Simulation summary

[DFT (r2SCAN)] CsAgBi3 (#107): magnetic moment per atom = 0.0 μB/atom
[a learned potential, harmonic, on a structure that the potential relaxed and DFT didn't] MgCl2 (#58): MLIP-predicted lowest ω_opt(Γ) (< 0 if imaginary) = 65 cm⁻¹, ML-potential frequency of the top Gamma-point phonon excluding the LO shift = 325 cm⁻¹, lowest cell-doubling zone-boundary phonon frequency (MLIP, imaginary modes shown as negative) = 75 cm⁻¹, most negative phonon frequency (MLIP, 0 if no imaginary modes) = 0 cm⁻¹, upper limit of the phonon spectrum predicted by an ML potential = 413 cm⁻¹, mean phonon frequency ⟨ω⟩ (MLIP) = 198 cm⁻¹
[DFT (r2SCAN)] SrCoO2 (#69): effective mass of electrons = 1.18 m0
[r²SCAN+rVV10] CaBr2 (#59), nonmagnetic calculation: calculated bandgap energy = 4.7 eV